crystal	space group	functional	result
MgTa$_2$Pd$_9$	P4/mmm, no. 123	r2SCAN meta-GGA	mean Bader basin volume (Mg) 5.6 Å³; mean Bader basin volume (Ta) 12.9 Å³; mean Bader basin volume (Pd) 16.8 Å³
Ba6Sr3Pt	Cmcm	r2SCAN meta-GGA	mean Bader basin volume (Ba) 53.7 Å³; mean Bader basin volume (Sr) 69.1 Å³; mean Bader basin volume (Pt) 50.3 Å³